## SrLa3Co (Cmmm)
DFT-r2SCAN results
imaginary part of the dielectric constant due to interband transitions at 3 eV: 9.6
imaginary part of the dielectric constant due to interband transitions at 5 eV: 2.6

## Heusler Co2MnGa (Fm-3m)
DFT-r2SCAN results
imaginary part of the dielectric constant due to interband transitions at 0.5 eV: 64
imaginary part of the dielectric constant due to interband transitions at 0.75 eV: 26
imaginary part of the dielectric constant due to interband transitions at 1 eV: 21
imaginary part of the dielectric constant due to interband transitions at 1.25 eV: 23
imaginary part of the dielectric constant due to interband transitions at 1.5 eV: 18
imaginary part of the dielectric constant due to interband transitions at 2 eV: 17

## Ba2AgZn3Al4 (P-4m2)
DFT-r2SCAN results
imaginary part of the dielectric constant due to interband transitions at 0.5 eV: 48
imaginary part of the dielectric constant due to interband transitions at 0.75 eV: 31
imaginary part of the dielectric constant due to interband transitions at 1 eV: 24
imaginary part of the dielectric constant due to interband transitions at 1.25 eV: 20
imaginary part of the dielectric constant due to interband transitions at 1.5 eV: 19
imaginary part of the dielectric constant due to interband transitions at 2 eV: 20

## La2PdAl7 (P-4m2)
DFT-r2SCAN results
imaginary part of the dielectric constant due to interband transitions at 0.5 eV: 53
imaginary part of the dielectric constant due to interband transitions at 0.75 eV: 55
imaginary part of the dielectric constant due to interband transitions at 1 eV: 47
imaginary part of the dielectric constant due to interband transitions at 1.25 eV: 42
imaginary part of the dielectric constant due to interband transitions at 1.5 eV: 39
imaginary part of the dielectric constant due to interband transitions at 2 eV: 27

## YPt7Sb2P2 (I4/mmm)
DFT-r2SCAN results
imaginary part of the dielectric constant due to interband transitions at 3 eV: 14
imaginary part of the dielectric constant due to interband transitions at 5 eV: 7.2

## Ag3SbSe4 (I-42m)
r²SCAN+rVV10 results
imaginary part of the dielectric constant due to interband transitions at 0.5 eV: 4.4
imaginary part of the dielectric constant due to interband transitions at 0.75 eV: 5.2
imaginary part of the dielectric constant due to interband transitions at 1 eV: 9.5
imaginary part of the dielectric constant due to interband transitions at 1.25 eV: 9.8
imaginary part of the dielectric constant due to interband transitions at 1.5 eV: 6.8
imaginary part of the dielectric constant due to interband transitions at 2 eV: 2.9

## Li2CuP (P63/mmc)
DFT-r2SCAN results
imaginary part of the dielectric constant due to interband transitions at 3 eV: 9.9
imaginary part of the dielectric constant due to interband transitions at 5 eV: 9.1

## V6Ge2P (P-62m)
DFT-r2SCAN results
imaginary part of the dielectric constant due to interband transitions at 0.5 eV: 41
imaginary part of the dielectric constant due to interband transitions at 0.75 eV: 38
imaginary part of the dielectric constant due to interband transitions at 1 eV: 29
imaginary part of the dielectric constant due to interband transitions at 1.25 eV: 33
imaginary part of the dielectric constant due to interband transitions at 1.5 eV: 36
imaginary part of the dielectric constant due to interband transitions at 2 eV: 30

## SrC8 (Fddd)
DFT-r2SCAN results
imaginary part of the dielectric constant due to interband transitions at 0.5 eV: 27
imaginary part of the dielectric constant due to interband transitions at 0.75 eV: 11
imaginary part of the dielectric constant due to interband transitions at 1 eV: 7.4
imaginary part of the dielectric constant due to interband transitions at 1.25 eV: 4.7
imaginary part of the dielectric constant due to interband transitions at 1.5 eV: 4.5
imaginary part of the dielectric constant due to interband transitions at 2 eV: 2.5

## Nb14WRh (Cmmm)
DFT-r2SCAN results
imaginary part of the dielectric constant due to interband transitions at 3 eV: 19
imaginary part of the dielectric constant due to interband transitions at 5 eV: 19

## Ag3Au2Ga3 (Cmcm)
DFT-r2SCAN results
imaginary part of the dielectric constant due to interband transitions at 0.5 eV: 123
imaginary part of the dielectric constant due to interband transitions at 0.75 eV: 95
imaginary part of the dielectric constant due to interband transitions at 1 eV: 57
imaginary part of the dielectric constant due to interband transitions at 1.25 eV: 41
imaginary part of the dielectric constant due to interband transitions at 1.5 eV: 33
imaginary part of the dielectric constant due to interband transitions at 2 eV: 20

## La6SnGe (P4/mmm)
DFT-r2SCAN results
imaginary part of the dielectric constant due to interband transitions at 3 eV: 13
imaginary part of the dielectric constant due to interband transitions at 5 eV: 6.8

## Zr7Ru3 (P63mc)
DFT-r2SCAN results
imaginary part of the dielectric constant due to interband transitions at 0.5 eV: 111
imaginary part of the dielectric constant due to interband transitions at 0.75 eV: 77
imaginary part of the dielectric constant due to interband transitions at 1 eV: 49
imaginary part of the dielectric constant due to interband transitions at 1.25 eV: 35
imaginary part of the dielectric constant due to interband transitions at 1.5 eV: 34
imaginary part of the dielectric constant due to interband transitions at 2 eV: 31

## Sc4Rh2PdCu (R-3m)
DFT-r2SCAN results
imaginary part of the dielectric constant due to interband transitions at 0.5 eV: 102
imaginary part of the dielectric constant due to interband transitions at 0.75 eV: 39
imaginary part of the dielectric constant due to interband transitions at 1 eV: 22
imaginary part of the dielectric constant due to interband transitions at 1.25 eV: 12
imaginary part of the dielectric constant due to interband transitions at 1.5 eV: 9.1
imaginary part of the dielectric constant due to interband transitions at 2 eV: 9.6

## TaSiSe (P4/nmm)
r²SCAN+rVV10 results
imaginary part of the dielectric constant due to interband transitions at 3 eV: 13
imaginary part of the dielectric constant due to interband transitions at 5 eV: 11

## Nb2BP (P63/mmc)
DFT-r2SCAN results
imaginary part of the dielectric constant due to interband transitions at 0.5 eV: 35
imaginary part of the dielectric constant due to interband transitions at 0.75 eV: 36
imaginary part of the dielectric constant due to interband transitions at 1 eV: 32
imaginary part of the dielectric constant due to interband transitions at 1.25 eV: 31
imaginary part of the dielectric constant due to interband transitions at 1.5 eV: 28
imaginary part of the dielectric constant due to interband transitions at 2 eV: 15

## Pd3PtBi4 (Cm)
DFT-r2SCAN results
imaginary part of the dielectric constant due to interband transitions at 3 eV: 14
imaginary part of the dielectric constant due to interband transitions at 5 eV: 7.9

## Pd3Zn5 (Fmmm)
DFT-r2SCAN results
imaginary part of the dielectric constant due to interband transitions at 0.5 eV: 66
imaginary part of the dielectric constant due to interband transitions at 0.75 eV: 38
imaginary part of the dielectric constant due to interband transitions at 1 eV: 22
imaginary part of the dielectric constant due to interband transitions at 1.25 eV: 17
imaginary part of the dielectric constant due to interband transitions at 1.5 eV: 11
imaginary part of the dielectric constant due to interband transitions at 2 eV: 7.8

## Pd4Se (Fdd2)
DFT-r2SCAN results
imaginary part of the dielectric constant due to interband transitions at 3 eV: 13
imaginary part of the dielectric constant due to interband transitions at 5 eV: 4.6

## Au4In3Ge (Pmm2)
DFT-r2SCAN results
imaginary part of the dielectric constant due to interband transitions at 3 eV: 8.2
imaginary part of the dielectric constant due to interband transitions at 5 eV: 3.9

## Sr2CaRh2 (Immm)
DFT-r2SCAN results
imaginary part of the dielectric constant due to interband transitions at 0.5 eV: 26
imaginary part of the dielectric constant due to interband transitions at 0.75 eV: 15
imaginary part of the dielectric constant due to interband transitions at 1 eV: 14
imaginary part of the dielectric constant due to interband transitions at 1.25 eV: 16
imaginary part of the dielectric constant due to interband transitions at 1.5 eV: 15
imaginary part of the dielectric constant due to interband transitions at 2 eV: 13

## L12 TiPt3 (Pm-3m)
DFT-r2SCAN results
imaginary part of the dielectric constant due to interband transitions at 3 eV: 33
imaginary part of the dielectric constant due to interband transitions at 5 eV: 7.6

## Sr2IrAu3Ga4 (P-4m2)
DFT-r2SCAN results
imaginary part of the dielectric constant due to interband transitions at 0.5 eV: 87
imaginary part of the dielectric constant due to interband transitions at 0.75 eV: 55
imaginary part of the dielectric constant due to interband transitions at 1 eV: 48
imaginary part of the dielectric constant due to interband transitions at 1.25 eV: 32
imaginary part of the dielectric constant due to interband transitions at 1.5 eV: 26
imaginary part of the dielectric constant due to interband transitions at 2 eV: 14

## CoAl5 (I4/mcm)
DFT-r2SCAN results
imaginary part of the dielectric constant due to interband transitions at 3 eV: 34
imaginary part of the dielectric constant due to interband transitions at 5 eV: 7.7

## SrMgGaAl2 (Imm2)
DFT-r2SCAN results
imaginary part of the dielectric constant due to interband transitions at 0.5 eV: 16
imaginary part of the dielectric constant due to interband transitions at 0.75 eV: 20
imaginary part of the dielectric constant due to interband transitions at 1 eV: 21
imaginary part of the dielectric constant due to interband transitions at 1.25 eV: 23
imaginary part of the dielectric constant due to interband transitions at 1.5 eV: 26
imaginary part of the dielectric constant due to interband transitions at 2 eV: 28

## La2RhGa3 (Cm)
DFT-r2SCAN results
imaginary part of the dielectric constant due to interband transitions at 3 eV: 13
imaginary part of the dielectric constant due to interband transitions at 5 eV: 7.8

## Mg5Zn4Sn (P4/mmm)
DFT-r2SCAN results
imaginary part of the dielectric constant due to interband transitions at 3 eV: 7.6
imaginary part of the dielectric constant due to interband transitions at 5 eV: 2.1

## HfIr3Al2 (P4/mmm)
DFT-r2SCAN results
imaginary part of the dielectric constant due to interband transitions at 3 eV: 12
imaginary part of the dielectric constant due to interband transitions at 5 eV: 10

## LiY2AlO (P4/mmm)
DFT-r2SCAN results
imaginary part of the dielectric constant due to interband transitions at 3 eV: 9.9
imaginary part of the dielectric constant due to interband transitions at 5 eV: 5.3

## Mg3ZnGa (C2/m)
DFT-r2SCAN results
imaginary part of the dielectric constant due to interband transitions at 0.5 eV: 99
imaginary part of the dielectric constant due to interband transitions at 0.75 eV: 52
imaginary part of the dielectric constant due to interband transitions at 1 eV: 35
imaginary part of the dielectric constant due to interband transitions at 1.25 eV: 27
imaginary part of the dielectric constant due to interband transitions at 1.5 eV: 32
imaginary part of the dielectric constant due to interband transitions at 2 eV: 35

## ZrCuSi (I4/mmm)
DFT-r2SCAN results
imaginary part of the dielectric constant due to interband transitions at 3 eV: 14
imaginary part of the dielectric constant due to interband transitions at 5 eV: 9.8

## Y3Pd4Zn7 (C2/m)
DFT-r2SCAN results
imaginary part of the dielectric constant due to interband transitions at 0.5 eV: 105
imaginary part of the dielectric constant due to interband transitions at 0.75 eV: 64
imaginary part of the dielectric constant due to interband transitions at 1 eV: 45
imaginary part of the dielectric constant due to interband transitions at 1.25 eV: 32
imaginary part of the dielectric constant due to interband transitions at 1.5 eV: 24
imaginary part of the dielectric constant due to interband transitions at 2 eV: 15